First-principles data

[r²SCAN] MnB3 [C2/m], no spin: formation energy per atom = -0.2 eV/atom
[r²SCAN] Mg2NbN3 [Cc]: formation energy per atom = -1.2 eV/atom
[r²SCAN] manganese cobalt antimonide MnCoSb [P42/mmc]: formation energy per atom = -0.1 eV/atom
[r²SCAN] Mn2ScO5 [Cmcm]: formation energy per atom = -2.6 eV/atom